Computed values

We ran HSE06@PBE on the (10-10) facet of La1 Na1 Te2 in R-3m (slab thickness = 6.6 Å) and found that its ionization potential is 4.67 eV.